DFT results

[r2SCAN] BaZnSi [P-6m2, hexagonal]: average Bader volume of Ba = 28.5 Å³, average Bader volume of Zn = 21.3 Å³, average Bader volume of Si = 30.4 Å³
[r2SCAN] Y4Cu3Ga [Pmm2, orthorhombic]: ħω_p = 2.74 eV, rms electron group velocity at EF = 2.94 ×10⁵ m/s, λ × ρ0 = 21.0 ×10⁻¹⁶ Ω m², minimum plasma frequency = 1.59 eV, max. plasma freq. = 3.79 eV, product of resistivity and electron mean free path along the most favourable axis = 12.1 ×10⁻¹⁶ Ω m²
[r2SCAN] Cs2Tl3Sb [C2/c, monoclinic]: occupation n_5p per Cs atom = 5.9, occupied Cs 5p band centre relative to EF = -10.01 eV, occupation n_6s per Tl atom = 1.6, occupied Tl 6s band centre relative to EF = -5.69 eV, occupation n_6p per Tl atom = 1.7, occupation n_5s per Sb atom = 1.7
[r2SCAN] MgHf2Pt2 [P4/mbm, tetragonal]: wavelength of the reflectance dip = 420 nm, reflectivity at the bottom of the spectral dip = 44 %
[r2SCAN] Hf4SbAsP2 [P-6m2, hexagonal]: CIELAB lightness L* = 72, a* coordinate in CIELAB color space = 3, b* value = -1, C* value in CIELAB color space = 3
[r2SCAN] SrHfSi2O7 [P21/c, monoclinic]: hole effective mass along c = 2.3 mₑ, hole effective mass along the b axis = 4.9 mₑ
[r2SCAN] X1 phase yttrium oxyorthosilicate: C46 = -14.0 GPa
[r2SCAN] Y4Pt2Ga5 [P2/m, monoclinic]: ħω_p = 4.16 eV, rms electron group velocity at EF = 5.20 ×10⁵ m/s, λ × ρ0 = 15.8 ×10⁻¹⁶ Ω m², minimum plasma frequency = 3.28 eV, max. plasma freq. = 5.35 eV, product of resistivity and electron mean free path along the most favourable axis = 10.1 ×10⁻¹⁶ Ω m²